We ran a collision-limit estimate on ωB97M-V//PBE0-D3(BJ) on the gas-phase reaction InMe2(hmds) → InMe2 + hmds (hmds: bis(trimethylsilyl)amido) (remark: not checked against measurements) and found that its log10 of an upper bound on the high-pressure rate constant in s⁻¹ (200 °C) is -18.0, its log10 of an upper bound on the high-pressure rate constant in s⁻¹ (300 °C) is -11.2 and its log10 of an upper bound on the high-pressure rate constant in s⁻¹ (400 °C) is -6.4.
When the gas-phase reaction Ga(OAc)3 → Ga(OAc)2 + OAc is calculated with a collision-limit estimate on r²SCAN-D4//PBE0-D3(BJ) (remark: not checked against measurements), the log10 of an upper bound on the high-pressure rate constant in s⁻¹ (200 °C) is -25.2, the log10 of an upper bound on the high-pressure rate constant in s⁻¹ (300 °C) is -17.3 and the log10 of an upper bound on the high-pressure rate constant in s⁻¹ (400 °C) is -11.7.